Formula & System & Theory & Remark & Computed band gap [eV] \\
\hline
a 5-layer stack of WS2 in AbA BaB AcA BaB AbA stacking & sites lettered from the bottom, anions in capitals & rev-vdW-DF2 with spin-orbit coupling & not checked against measurements & 0.96 \\